Computed values

DFT-r2SCAN gives the 193Ir Mössbauer spectrum of barium iridium carbide Ba3IrC4 (C2/m) an Ir Mössbauer isomer shift with respect to iridium metal of 1.46 mm/s.
DFT-r2SCAN gives the 193Ir Mössbauer spectrum of Mn-Ru-Ir-Sn compound MnRuIrSn (F-43m) an Ir Mössbauer isomer shift with respect to iridium metal of -0.92 mm/s.
DFT-r2SCAN predicts that the 193Ir Mössbauer spectrum of Ir2CuGa2 (P4/mbm) has an Ir Mössbauer isomer shift with respect to iridium metal of -0.52 mm/s.
DFT-r2SCAN predicts that the 193Ir Mössbauer spectrum of La-Mg-Rh-Ir compound La2Mg4RhIr (Amm2) has an Ir Mössbauer isomer shift with respect to iridium metal of 1.78 mm/s.